First-principles data

- bare C54-TiSi2(001), surface Ti atom (bonded to H and 8 Si, and to B of the adsorbate; level with the adsorbate-free surface's top heavy atom) beside reacted B2H6 (rearranged), coverage 0.64 per nm²: PBEsol ΔSCF on r2SCAN+rVV10 geometries (remark: its lab check passed, but had no case like this; the thin slab distorts; the surface is metastable, as it has a lower form; its calibration, in a metal, may not carry over; other products may be lower) Ti 2p3/2 core-level binding energy relative to E<sub>F</sub> (calibrated against one experimental peak) 453.90 eV
- pristine TiN(100), surface Ti atom (bonded to 5 N, and to O of the adsorbate; 0.5 Å above the adsorbate-free surface's top heavy atom) beside adsorbed atomic O, 0.86 nm⁻² coverage: RPBE ΔSCF on r2SCAN+rVV10 geometries (remark: its lab check passed, but had no case like this; its calibration, in a metal, may not carry over; a bond of the surface opens) Ti 2p3/2 core-level binding energy relative to E<sub>F</sub> (calibrated against one experimental peak) 455.02 eV
- metal-insulator-metal stack (amorphous HfO<sub>2</sub>, TiN(001) electrodes, O excess of 5.2 atoms/nm²), Ti atom (bonded to 2 O at 1.85 to 2.20 Å and 4 N at 2.07 to 2.15 Å; bonded to the added O; in the electrode's outer plane) at O on N's site (in the electrode's outer plane) in a stack: r2SCAN ΔSCF (remark: atoms' shifts narrowly missed their lab check; one small model of the interface; the stack has a lower, rebuilt form) Ti 2p3/2 core-level binding energy referenced to E<sub>F</sub> and calibrated against one experimental peak 455.73 eV, Ti 2p core-level shift relative to the mean binding energy inside the defect-free electrode 0.67 eV
- (010)-oriented monoclinic ZrO<sub>2</sub> between two (001)-oriented TiN electrodes with O added at an areal density of 5.5 nm⁻², Ti atom (bonded to 5 N at 1.96 to 2.16 Å and 1 O at 2.16 Å; bonded to the added O; 2.2 Å into the electrode from the electrode's outer plane) at O on N's site (4.3 Å into the electrode from the electrode's outer plane) in a stack: LAK ΔSCF on r2SCAN geometries (remark: atoms' shifts narrowly missed their lab check; one small model of the interface) Ti 2p3/2 core-level binding energy referenced to E<sub>F</sub> and calibrated against one experimental peak 455.23 eV, Ti 2p core-level shift relative to the mean binding energy inside the defect-free electrode 0.32 eV
- TiN(111)/orthorhombic Hf<sub>0.5</sub>Zr<sub>0.5</sub>O<sub>2</sub>/TiN(111) stack with 5.6 additional O atoms per nm², Ti atom (bonded to 3 N at 2.08 to 2.23 Å, 1 C at 2.09 Å and 2 O at 2.18 to 2.19 Å; bonded to the added C; in the electrode's outer plane that the polarization points away from) at C on O's site (1.4 Å outside the electrode's outer plane that the polarization points away from) in a stack: PBEsol ΔSCF on r2SCAN geometries (remark: atoms' shifts narrowly missed their lab check; one small model of the interface; the oxide has a head-to-head domain wall) Ti 2p3/2 core-level binding energy referenced to E<sub>F</sub> and calibrated against one experimental peak 455.48 eV, Ti 2p core-level shift relative to the mean binding energy inside the defect-free electrode -0.11 eV, initial-state contribution to the Ti 2p core-level shift relative to the mean line position inside the electrode without the defect -0.05 eV, screening contribution to the Ti 2p binding-energy shift, referenced to the average inside the electrode of the defect-free stack -0.06 eV
- hydroxylated (001) face of anatase-phase TiO<sub>2</sub> bearing 4.7 terminal OH groups per square nanometer, surface Ti atom (bonded to 6 O; 1.5 Å below the adsorbate-free surface's top heavy atom) beside reacted MoF6 (split into F5MoO (with O from the slab, on Ti) and F (on Ti)), 0.78 nm⁻² coverage: r2SCAN ΔSCF on r2SCAN+rVV10 geometries (remark: its lab check passed, but had no case like this; the real surface's full reconstruction is left out; its calibration, in a metal, may not carry over; other products may be lower; less sure for a transition metal in a compound) Ti 2p3/2 core-level binding energy (CLBE, from the surface's pre-adsorption vacuum level, aligned to one measured peak) 463.57 eV
- bare Ru(0001), Ti atom (in I3Ti; bonded to 3 I, and to 3 Ru of the surface) of reacted TiI4 (split into I3Ti (on Ru) and I (on Ru)), coverage 0.99 per nm²: r2SCAN ΔSCF on r2SCAN+rVV10 geometries (remark: its lab check passed, but had no case like this; its calibration, in a metal, may not carry over; other products may be lower; less sure for a transition metal in a compound) Ti 2p3/2 core-level binding energy relative to E<sub>F</sub> (calibrated against one experimental peak) 454.11 eV